Calculated properties

r2SCAN+rVV10 predicts that the cesium lithium lanthanum chloride CsLiLaCl5 (C2/c, No. 15) has a minimum Li–Cl interatomic distance of 2.38 angstrom, a minimum La–Cl interatomic distance of 2.77 angstrom and a minimum Cs–Cl interatomic distance of 3.33 angstrom. r2SCAN meta-GGA gives intermetallic Ta3NbOs2 (Cmmm, No. 65) a minimum Ta–Os interatomic distance of 2.75 angstrom and a minimum Ta–Nb interatomic distance of 2.77 angstrom. r2SCAN meta-GGA predicts that intermetallic MgAu2Ga3 (Immm, No. 71) has a shortest Ga–Ga distance of 2.41 angstrom, a minimum Au–Ga interatomic distance of 2.53 angstrom and a minimum Mg–Au interatomic distance of 2.89 angstrom. r2SCAN+U gives the sodium scandium chromium oxide Na3Sc3CrO8 (R-3m, No. 166) a minimum Cr–O interatomic distance of 1.95 angstrom, a minimum Sc–O interatomic distance of 2.09 angstrom and a minimum Na–O interatomic distance of 2.40 angstrom.